formula, system, theory, remark, result
B₂H₆ on an otherwise clean Cu(100) surface, 0.99 intact molecules per nm², RPBE, the same calculation in r2SCAN+rVV10 missed its lab check, "E_slab+ads − E_slab − E_ads,free -0.02 eV"
"N₂H₄ on the hydroxylated (111) surface of cubic bixbyite In₂O₃, 3.4 bridging OH nm⁻²", 0.56 intact molecules per nm², ωB97M-V//r²SCAN+rVV10, not checked against measurements, "E_slab+ads − E_slab − E_ads,free -1.38 eV"
SiH2(NEt2)2 adsorbed on α-cristobalite SiO2(101) with 4.9 F per nm², 0.61 intact molecules per nm², r²SCAN+rVV10, not checked against measurements, "E_slab+ads − E_slab − E_ads,free -0.61 eV"
H₂O adsorbate on Ir(111) precovered with ethylcyclopentadienyl at an areal density of 1.9 nm⁻², supercell area of 1.61 nm², optB88-vdW//rev-vdW-DF2, the same calculation in rev-vdW-DF2 missed its lab check on clean surfaces, chemisorption or physisorption energy (negative if bound) -0.54 eV
SiH2(NEt2)2 adsorbed on a free monolayer of h-BN, 0.74 intact molecules per nm², RPBE-D3//r²SCAN+rVV10, not checked against measurements, "E_slab+ads − E_slab − E_ads,free -0.62 eV"
SiCl₄ on Si-terminated tetragonal MoSi₂(112) with 4.0 N(CH₃)₂ nm⁻² preadsorbed, supercell area of 1.24 nm², RPBE//rev-vdW-DF2, the same calculation in rev-vdW-DF2 missed its lab check on clean surfaces, chemisorption or physisorption energy (negative if bound) 0.31 eV; ΔE_ads relative to the clean surface (positive = weaker adsorption) 0.08 eV
"EtOH adsorbed on hydroxylated monoclinic ZrO2(-111), with 2.3 terminal OH, 2.3 bridging OH and 2.3 H2O per nm²", 0.75 intact molecules per nm², ωB97M-V//r²SCAN+rVV10, not checked against measurements, "E_slab+ads − E_slab − E_ads,free -1.24 eV"
SiMe3Cl adsorbed on bare TaC(100), "coverage 0.78 per nm², intact", rev-vdW-DF2, "the same calculation in r2SCAN+rVV10 missed its lab check; at best metastable, as a reacted form is lower in r2SCAN+rVV10", "E_slab+ads − E_slab − E_ads,free -0.66 eV"
"Ta(NtBu)(NEt2)3 adsorbed on Si0.5Ge0.5(100)-(2×1), with one Cl on each dimer atom", "coverage 0.41 per nm², intact", HSE06-D3//r²SCAN+rVV10, "not checked against measurements; the gap nearly closes, so it's sensitive to the cell and method; one random arrangement of the alloy", "E_slab+ads − E_slab − E_ads,free -0.79 eV"
TiI4 adsorbed on Si-terminated C54-TiSi2(111) precovered with 5.9 I per nm², 1.36 nm² cell, r²SCAN+rVV10//rev-vdW-DF2, the same calculation in rev-vdW-DF2 missed its lab check on clean surfaces; the layer has a lower arrangement that the search missed, chemisorption or physisorption energy (negative if bound) -0.61 eV
HCHO adsorbed on the Mo(110) surface with 2.3 preadsorbed Cp ligands per nm², supercell area of 1.75 nm², r²SCAN+rVV10//rev-vdW-DF2, the same calculation in rev-vdW-DF2 missed its lab check on clean surfaces, chemisorption or physisorption energy (negative if bound) -2.66 eV
SiMe3Cl adsorbed on bare amorphous HfO2, 0.84 intact molecules per nm², rev-vdW-DF2//r²SCAN+rVV10, "not checked against measurements; one small patch, and a learned potential made the glass; at best metastable, as a reacted form is lower in r2SCAN+rVV10", "E_slab+ads − E_slab − E_ads,free -0.94 eV"